1. Ta2Cr3Cu (space group #194): DFT-r2SCAN reflectance at 450 nm 58 %, reflectance at 550 nm 61 %, reflectance at 633 nm 62 %, reflectance at 650 nm 62 %
2. Rb2BaNb2O7 (space group #12): DFT-r2SCAN average QTAIM charge of Rb 0.85 e, average QTAIM charge of Ba 1.59 e, average QTAIM charge of Nb 2.82 e, average QTAIM charge of O -1.28 e
3. AgNi2S3 (space group P-3m1): DFT-r2SCAN solar absorptance of an opaque sample 52 %, T_vis of a 10 nm film 25 %, spectral width of the hyperbolic regime 0.00 eV, absorptive part ε2 of the interband dielectric function averaged from 800 to 2500 nm 19
4. WTe2 (space group #12): r2SCAN+rVV10 reflectance at 450 nm 41 %, reflectance at 550 nm 38 %, reflectance at 633 nm 36 %, reflectance at 650 nm 35 %